Calculated properties

| Crystal | System | Functional | Remark | Reaction enthalpy at 298 K [eV] |
|---|---|---|---|---|
| overall reaction W(CH3)6(g) + 6 O2(g) → W(s) + 6 CO2(g) + 9 H2(g) | - | CCSD(T) with measured sublimation enthalpies | - | -26.93 |
| the reaction Ni(tmeda)Cl2(g) + SiH(CH3)3(g) → Ni(s) + SiCl2(g) + 7/2 C2H2(g) + 2 HCN(g) + 17/2 H2(g) | tmeda: tetramethylethylenediamine | ωB97M(2) with measured sublimation enthalpies | the same calculation in ωB97M-V missed its lab check | 15.01 |